A (110) film of HfRu (about 9 Å thick, with Ti for the outermost Hf) was studied in DFT (PBEsol), where its electronic DOS in a window of about ±0.2 eV centered on the Fermi energy equals 0.731 states/eV per atom.
The (100) facet of CoNi$_{2}$Si$_{6}$ (Immm, #71) (5.7 Å film) was studied in DFT (PBEsol), where its electronic DOS in a window of about ±0.2 eV centered on the Fermi energy equals 0.569 states/eV per atom.
Within WC, Pd5Cu2 (C2/m) is found to have an electronic DOS in a window of about ±0.2 eV centered on the Fermi energy of 1.275 states/eV per atom.
Sc$_{2}$In (P6$_{3}$/mmc, #194) was studied in DFT (PBEsol), where its electronic DOS in a window of about ±0.2 eV centered on the Fermi energy equals 1.387 states/eV per atom.
Within DFT (PBEsol), the (11$\bar{2}$0) facet of HfWN$_{2}$ (P$\bar{6}$m2, #187) (7.4 Å film) is found to have an electronic DOS in a window of about ±0.2 eV centered on the Fermi energy of 0.558 states/eV per atom.
The (110) facet of LaGaSb$_{2}$ (C222$_{1}$, #20) (12.8 Å film) was studied in DFT (PBEsol), where its electronic DOS in a window of about ±0.2 eV centered on the Fermi energy equals 0.420 states/eV per atom.
The (110) facet of LiSc$_{2}$Pt (Fm$\bar{3}$m, #225) (9.2 Å film) was studied in DFT (PBEsol), where its electronic DOS in a window of about ±0.2 eV centered on the Fermi energy equals 1.019 states/eV per atom.
The (100) surface of Au9HgSn2 (C2) (8.8 Å film) was studied in DFT (PBE), where its electronic DOS in a window of about ±0.2 eV centered on the Fermi energy equals 0.313 states/eV per atom.
Within r2SCAN meta-GGA, the (010) facet of FeNiB$_{2}$ (Pmn2$_{1}$, #31) (20.8 Å film) (remark: doubtful) is found to have an electronic DOS in a window of about ±0.2 eV centered on the Fermi energy of 0.401 states/eV per atom.
The (110) facet of CsCl-type CoFe (5.9 Å film) was studied in DFT-LDA, where its electronic DOS in a window of about ±0.2 eV centered on the Fermi energy equals 0.767 states/eV per atom and its highest spin magnetic moment among all atomic sites equals 2.865 μ_B.
alpha-TiCl$_{3}$ was studied in DFT-LDA, where its electronic DOS in a window of about ±0.2 eV centered on the Fermi energy equals 0.682 states/eV per atom, its spin polarisation in the vicinity of the Fermi level equals 95.72 % and its highest spin magnetic moment among all atomic sites equals 0.840 μ_B.
ZrTiSi$_{4}$ (Amm2, #38) was studied in DFT (PBEsol), where its electronic DOS in a window of about ±0.2 eV centered on the Fermi energy equals 0.231 states/eV per atom.